Si0.5Ge0.5(100), with OH on each dimer's Si and H on its Ge, on alternate sides of the row, Si atom (in Cl5Si2; bonded to 2 Cl and Si, and to O of the surface) of the adsorbed product of the step O-H* + Si2Cl6 → O-Si(SiCl3)Cl2* + HCl (SiCl3 = trichlorosilyl), coverage 0.82 per nm² by r2SCAN+rVV10 (remark: one random arrangement of the alloy; the product may have lower forms) -> minimum Si–Cl bond length 2.04 Å, longest Si–Cl bond length 2.05 Å, d_Si-Si 2.32 Å, Si(adsorbate)-O(surface) bond distance 1.60 Å, perpendicular height above the outermost heavy atom of the adsorbate-free substrate 1.5 Å
bare Cu(100), Si atom (in Cl5Si2; bonded to 2 Cl and Si, and to 2 Cu of the surface) of reacted Si2Cl6 (split into Cl5Si2 (on Cu) and Cl (on Cu)), coverage 0.99 per nm² by r2SCAN+rVV10 (remark: other products may be lower) -> minimum Si–Cl bond length 2.09 Å, longest Si–Cl bond length 2.17 Å, d_Si-Si 2.38 Å, shortest adsorbate–surface Si–Cu distance 2.32 Å, maximum Si–Cu bond distance to the substrate 2.40 Å, perpendicular height above the outermost heavy atom of the adsorbate-free substrate 2.0 Å